First-principles data

We ran hybrid DFT (HSE06) on Al on the In site (Al_In) in cubic In2O3 (charge +1, spin 1/2, on the In site with 6 O at a mean 2.19 Å, about C2 symmetry, nucleus: In with 6 O at 2.17 to 2.25 Å, 4.84 Å from the atom with the most spin, mean of 2 alike) (remark: the isotropic part lacks core polarization) and found that its ¹¹⁵In HFC tensor principal value closest to zero is -7.06 MHz, its ¹¹⁵In A-tensor principal component (middle in magnitude) is -7.81 MHz and its principal ¹¹⁵In hyperfine coupling constant of largest magnitude is -7.90 MHz.